First-principles data

compound, case, method, result
gaseous Si(NMe2)2(OiPr), name: bis(dimethylamido)(isopropoxo)silicon, ωB97M-V//ωB97X-D3(BJ), Si 3p character of the excess-electron orbital in the relaxed anion 39 %; Si 3s character of the excess-electron orbital in the relaxed anion 22 %; N 2p character of the excess-electron orbital in the relaxed anion 21 %; H 1s character of the excess-electron orbital in the relaxed anion 5 %; O 2p character of the excess-electron orbital in the relaxed anion 5 %; RMS orbital radius of the additional electron in the relaxed negative ion 2.0 Å
gaseous SiEtF, name: ethylfluorosilicon, ωB97M-V//ωB97X-D3(BJ), Si 3p character of the excess-electron orbital in the relaxed anion 87 %; F 2p character of the excess-electron orbital in the relaxed anion 4 %; contribution from outside the free atoms' occupied shells to the extra electron's orbital in the optimised anion 4 %; RMS orbital radius of the additional electron in the relaxed negative ion 2.3 Å